First-principles data

cubic diamond (C), H in an interstitial position, charge -1, no free-carrier scattering | PBEsol (partly with r²SCAN force constants) + T-matrix and Boltzmann transport (remark: the same calculation in r2SCAN missed its lab check on dopants that give free carriers; from a small supercell, whose images affect the defect strongly) | lattice contribution to the thermal conductivity at 300 K with 1 × 10¹⁷ defects per cm³ 2310 W/mK | 300 K lattice thermal conductivity at a defect density of 1E18 cm-3 2270 W/mK | κ_lat(300 K) at a defect concentration of 1×10¹⁹ cm⁻³ 1950 W/mK | κ_latt(300 K) at a defect concentration of 1×10²⁰ cm⁻³ 1100 W/mK | κph (T = 300 K, n_def = 1 × 10²¹ cm⁻³) 430 W/mK